formula; system; method; remark; result
SiOCH model surface of methylated a-SiO2 (2.8 Si-CH3/nm², 1.4 OH/nm²); reaction O-H* + HfCl4 → O-HfCl3* + HCl, in-plane cell area 1.45 nm², pressure of the gas 10 Pa; transition-state theory on optB88-vdW//r2SCAN+rVV10; "r2SCAN+rVV10 missed its lab check on sticking probabilities; one patch of a glass that a learned potential made; the slab may have a lower form"; "activation energy for reaction out of the adsorbed state from the Arrhenius equation at 250 °C 0.51 eV; log k (base 10, k in s⁻¹) for the surface reaction from the adsorbed state at 250 °C 7.5; lg(k_rev/s⁻¹), T = 250 °C 8.9; log10 of the reactive uptake coefficient at 250 °C -0.6"
a-Si3N4 surface bearing 4.3 NH2 groups and 4.3 NH groups per nm²; "reaction [C2H3O2]* + HfCp2Cl2 → Cl* + [C2H3O2]Hf(C5H5)2Cl (HfCp2Cl2 = dichlorobis(cyclopentadienyl)hafnium) at a full inhibitor layer of acetic acid (bound by AcOH + NH2* → C2H3O2* + NH3; 4.3 per nm²), less one molecule per cell,, in-plane cell area 1.16 nm², pressure of the gas 10 Pa"; transition-state theory on ωB97M-V//r2SCAN+rVV10; "not checked against measurements; its edge-sharing tetrahedra may be unusually reactive; one patch of a glass that a learned potential made; the slab has a lower form; with estimated vibrations"; "activation energy for reaction out of the adsorbed state from the Arrhenius equation at 250 °C 2.60 eV; log k (base 10, k in s⁻¹) for the surface reaction from the adsorbed state at 250 °C -13.7; lg(k_rev/s⁻¹), T = 250 °C -6.4; EA (Arrhenius) for volatile product desorption at 250 °C 0.89 eV; log10 k in s⁻¹ for the product desorption step at 250 °C 11.4; log10 of the reactive uptake coefficient at 250 °C -20.9"
amorphous Al2O3 with 7.2 OH per 100 Å² of surface; "reaction O-H* + HfCl4 → O-HfCl3* + HCl at a full inhibitor layer of aniline (bound by aniline + OH* → C6H6N* + H2O; 4.5 per nm²), less one molecule per cell,, in-plane cell area 1.11 nm², pressure of the gas 10 Pa"; transition-state theory on optB88-vdW//r2SCAN+rVV10; "not checked against measurements; a higher saddle may lie on the way; from a constrained structure, not a true saddle; one patch of a glass that a learned potential made; the slab has a lower form; with estimated vibrations"; "activation energy for reaction out of the adsorbed state from the Arrhenius equation at 250 °C 0.98 eV; log k (base 10, k in s⁻¹) for the surface reaction from the adsorbed state at 250 °C 3.6; log10 of the reactive uptake coefficient at 250 °C -1.1"